Calculated properties

Compound  Symmetry  System  Functional  Heat of solution of gallium on the vanadium sublattice [eV]  V-site substitutional solution enthalpy of Ga at solute saturation [eV]  Relaxation volume of Ga on the V site [Å³]
C7 V8  No. 212  Ga at infinite dilution  r²SCAN  2.94  2.94  1.5